Calculated properties

Rh2Pd3 (space group R-3m)
functional: DFT-r2SCAN
density of states within about 0.2 eV of the Fermi level: 1.660 states/eV per atom